tetragonal Hf$_{0.5}$Zr$_{0.5}$O$_{2}$ (P42/nmc) with cation sites 6.25% occupied by Ge and O sites 1.56% vacant, uncompensated, σ = 0, single SQS configuration, Hf$_{15}$Zr$_{15}$Ge$_{2}$O$_{63}$ by DFT (LDA) (remark: the same calculation in r2SCAN+rVV10 missed its lab check; functionals disagree widely) → mean static permittivity (at fixed strain) 41.9, lowest principal static permittivity (at fixed strain) 21.5, middle principal static permittivity (at fixed strain) 49.1, highest principal static permittivity (at fixed strain) 55.0